1. amorphous SiO2 after drying, with exposed, strained Si and a free OH coverage of 1.4 per nm², reaction [C2H6N]* + Ru(tmm)(CO)3 → [C2H6N]Ru(tmm)(CO)2* + CO (Ru(tmm)(CO)3 = tricarbonyl(trimethylenemethane)ruthenium) at a full inhibitor layer of (dimethylamino)trimethylsilane (bound by SiMe3(NMe2) → SiC3H9* + C2H6N*; 0.7 per nm²), at a gas pressure of 10 Pa, in a 1.45 nm² simulation cell: transition-state theory on rev-vdW-DF2//r²SCAN+rVV10 (remark: not checked against measurements; an unconfirmed saddle; one patch of a glass that a learned potential made; the slab has a lower form; with estimated vibrations) log10(k/s⁻¹) from the adsorbed state at 250 °C -7.5
2. a-InGaZnO4 (6.9 OH/nm²), reaction O-H* + Ru(PhEt)(Et-chd) → O-Ru(PhEt)(Et-chd·H)* (Ru(PhEt)(Et-chd) = (1-ethyl-1,4-cyclohexadiene)(ethylbenzene)ruthenium), at a gas pressure of 10 Pa, in a 1.16 nm² simulation cell: transition-state theory on r²SCAN+rVV10 (remark: this method missed its lab check on sticking probabilities; a lower path may exist; crowded by its periodic images; one patch of a glass that a learned potential made; the product can fall back, so it assumes a further step that takes 1 s; the slab has a lower form) lg(r_net / s⁻¹) per site, competing pathways excluded, T = 150 °C -4.9, lg(r_net / s⁻¹) per site, competing pathways excluded, T = 250 °C -7.0, lg(r_net / s⁻¹) per site, competing pathways excluded, T = 350 °C -8.5, lg(r_net / s⁻¹) per site, competing pathways excluded, T = 450 °C -9.6
3. (0001)-oriented 4H-SiC whose topmost Si atoms each carry one OH, reaction O-H* + RuCp2 → O-Ru(C5H5)* + CpH (RuCp2 = bis(cyclopentadienyl)ruthenium), simulation cell cross-section 0.98 nm²: ωB97M-V//r²SCAN+rVV10 (remark: r2SCAN+rVV10 missed its lab check on barriers; a lower path may exist; on the hexagonally stacked one of this polytype's two terraces) activation barrier relative to the adsorbed state 2.99 eV, transition-state level, with the zero of energy at the separated reactants 2.35 eV
4. a-HfO2 (6.7 OH/nm²), (cyclopentadienyl)tris(dimethylamido)hafnium adsorbed on a full inhibitor layer of benzotriazole (bound by benzotriazole + OH* → C6H4N3* + H2O; 4.2 per nm²), simulation cell cross-section 1.19 nm²: transition-state theory on HSE06-D3(BJ)//r²SCAN+rVV10 (remark: not checked against measurements; one patch of a glass that a learned potential made; with estimated vibrations) Arrhenius activation energy for molecular desorption (250 °C) 0.84 eV, lg(k_des/s⁻¹), molecular desorption, T = 150 °C 9.0, lg(k_des/s⁻¹), molecular desorption, T = 250 °C 11.0, lg(k_des/s⁻¹), molecular desorption, T = 350 °C 12.3
5. (0001) surface of β-Si3N4 with 6.0 OH and 6.0 NH groups per square nanometre, reaction O-H* + MoCl5 → O-MoCl4* + HCl at a full inhibitor layer of bis(dimethylamino)dimethylsilane (bound by SiMe2(NMe2)2 + H* → SiC4H12N* + C2H7N; 2.0 per nm²), simulation cell cross-section 1.50 nm²: HSE06-D3(BJ)//r²SCAN+rVV10 (remark: not checked against measurements; the slab has a lower form) transition-state level, with the zero of energy at the separated reactants 1.59 eV, activation barrier relative to the adsorbed state 2.18 eV, change in transition-state energy due to the inhibitor (inhibited − uninhibited, most favorable site on each) 1.57 eV, reaction energy between isolated reactants and isolated products 0.95 eV
6. clean (111) facet of Cu, reaction Ru(tmm)(CO)3 → Ru(tmm)(CO)2* + CO* (Ru(tmm)(CO)3 = tricarbonyl(trimethylenemethane)ruthenium) at a full inhibitor layer of isopropanol (bound by iPrOH → C3H7O* + ½ H2; 3.4 per nm²), at a gas pressure of 10 Pa, in a 1.48 nm² simulation cell: transition-state theory on optB88-vdW//r²SCAN+rVV10 (remark: not checked against measurements; from a constrained structure, not a true saddle; the inhibitors move aside, over an unknown barrier; the product can fall back, so it assumes a further step that takes 1 s; the top may be a constrained point on the way into the layer; with estimated vibrations) lg(r_net / s⁻¹) per site, competing pathways excluded, T = 150 °C -22.0, lg(r_net / s⁻¹) per site, competing pathways excluded, T = 250 °C -20.3, lg(r_net / s⁻¹) per site, competing pathways excluded, T = 350 °C -19.1
7. amorphous Si2N2O with 1.7 NH2, 3.4 OH and 3.4 NH per nm², tetrakis(dimethylamido)hafnium adsorbed on a full inhibitor layer of (dimethylamino)trimethylsilane (bound by SiMe3(NMe2) + H* → SiC3H9* + C2H7N; 2.5 per nm²), 1.18 nm² cell, gas at 10 Pa: transition-state theory on rev-vdW-DF2//r²SCAN+rVV10 (remark: not checked against measurements; one patch of a glass that a learned potential made; the slab has a lower form; with estimated vibrations) log10 of the equilibrium site occupancy (fraction of sites) by the intact molecule at 250 °C, neglecting reactions -10.9
8. Si(100)-2×1 fully covered by H–Si–Si–OH dimers with the same orientation along the row, reaction O-H* + Hf(NEtMe)4 → O-Hf(NEtMe)3* + HNEtMe (Hf(NEtMe)4 = tetrakis(ethylmethylamido)hafnium), at a gas pressure of 10 Pa, in a 1.18 nm² simulation cell: transition-state theory on HSE06-D3(BJ)//r²SCAN+rVV10 (remark: not checked against measurements; an upper limit) Arrhenius-form activation energy for release of the gaseous product from the surface at 250 °C 0.66 eV, log10 k in s⁻¹ for the product desorption step at 250 °C 13.0